Calculated properties

Within CHGNet 0.3.0 (machine-learned potential), MgZnTe2O8 [P2] is found to have a minimum optical phonon frequency ω_min at the Γ point (imaginary modes negative) of 90.43 cm-1.
Within MACE-MPA-0 (machine-learned potential), TiCo2Sn intermetallic [P4/mmm] ((001) plane strained biaxially by +1%, remaining dimensions unchanged) is found to have a minimum optical phonon frequency ω_min at the Γ point (imaginary modes negative) of 121.3 cm-1.
the magnesium cadmium zinc oxide MgCdZn2O4 [Pm] was studied in PBEsol, where its minimum optical phonon frequency ω_min at the Γ point (imaginary modes negative) equals 67.12 cm-1.
Fe4Mn8In3Ga intermetallic [Pm-3m] was studied in MACE-MPA-0 (machine-learned potential), where its minimum optical phonon frequency ω_min at the Γ point (imaginary modes negative) equals 37.44 cm-1.
Within PET-OMat-S (machine-learned potential), CoNiAg6 [Cmmm] is found to have a minimum optical phonon frequency ω_min at the Γ point (imaginary modes negative) of -53.35 cm-1.
Within MACE-MPA-0 (machine-learned potential), In4BAs3Sb2 [Cm] is found to have a minimum optical phonon frequency ω_min at the Γ point (imaginary modes negative) of 42.48 cm-1.
the cadmium aluminum chloride CdAlCl5 [Immm] was studied in optB88-vdW, where its minimum optical phonon frequency ω_min at the Γ point (imaginary modes negative) equals -76.98 cm-1.
C18H8B2N4O4 [P-1] (at p = 3 GPa) was studied in r²SCAN+D3(BJ), where its minimum optical phonon frequency ω_min at the Γ point (imaginary modes negative) equals 37.14 cm-1.
Within MACE-MPA-0 (machine-learned potential), In5GaSb3As3 [Cm] is found to have a minimum optical phonon frequency ω_min at the Γ point (imaginary modes negative) of 37.00 cm-1.
Within WC, MgZnSe2 [P4/mmm] is found to have a minimum optical phonon frequency ω_min at the Γ point (imaginary modes negative) of -36.45 cm-1.
Within PBEsol, K2TaNbO6 [Cm] (+2% uniaxial strain along [001]) is found to have a minimum optical phonon frequency ω_min at the Γ point (imaginary modes negative) of 82.87 cm-1, a one-third of the trace of the high-frequency dielectric tensor of 5.372 and a mean long-wavelength refractive index of 2.318. When KTa0.5Nb0.5O3 (alloy) is measured, the refractive index is 2.275 (film, at 488 nm).
SrGaBO4 [Pnma] was studied in MACE-MPA-0 (machine-learned potential), where its minimum optical phonon frequency ω_min at the Γ point (imaginary modes negative) equals -85.31 cm-1.
the copper vanadium fluoride CuVF6 [R-3] was studied in PBEsol, where its minimum optical phonon frequency ω_min at the Γ point (imaginary modes negative) equals 104.3 cm-1.
Within PBEsol, Ag4InSn2Sb [Pmm2] is found to have a minimum optical phonon frequency ω_min at the Γ point (imaginary modes negative) of 28.63 cm-1.
Cs2MgSnP2 [P-4m2] was studied in PET-OMat-S (machine-learned potential), where its minimum optical phonon frequency ω_min at the Γ point (imaginary modes negative) equals 29.82 cm-1.
A freestanding sheet of WMoS3Se (uniaxially strained in-plane by +2%, normal to a shortest lattice vector) was studied in r2SCAN, where its minimum optical phonon frequency ω_min at the Γ point (imaginary modes negative) equals 124.2 cm-1.
Within PET-MAD-S 1.6 (machine-learned potential), In3AlN2Sb2 [Cm] is found to have a minimum optical phonon frequency ω_min at the Γ point (imaginary modes negative) of 26.54 cm-1.
Within r2SCAN, CaMg6La intermetallic [P-6m2] is found to have a minimum optical phonon frequency ω_min at the Γ point (imaginary modes negative) of 52.86 cm-1.
Si3As4 [P-43m] ([111] axis strained uniaxially by -4.5%) was studied in PET-MAD-S 1.6 (machine-learned potential), where its minimum optical phonon frequency ω_min at the Γ point (imaginary modes negative) equals 96.63 cm-1.
Within GFN1-xTB (tight binding), Ag6Pd intermetallic [R-3] is found to have a minimum optical phonon frequency ω_min at the Γ point (imaginary modes negative) of 89.23 cm-1.
the tantalum cobalt nickel silicide Ta2Co3NiSi4 [P-4m2] was studied in PBEsol, where its minimum optical phonon frequency ω_min at the Γ point (imaginary modes negative) equals 84.60 cm-1.
Within SevenNet-0 (machine-learned potential), Co3Ag2Cu [C2/m] (remark: doubtful: it relaxed to a cell whose proportions differ from the given one's by over 8%) is found to have a minimum optical phonon frequency ω_min at the Γ point (imaginary modes negative) of 48.57 cm-1.
Within PET-OMat-S (machine-learned potential), Hf3TaC2N2 [R-3m] is found to have a minimum optical phonon frequency ω_min at the Γ point (imaginary modes negative) of 88.02 cm-1.
HfPdAgAl [F-43m] was studied in HISS, where its minimum optical phonon frequency ω_min at the Γ point (imaginary modes negative) equals 100.2 cm-1.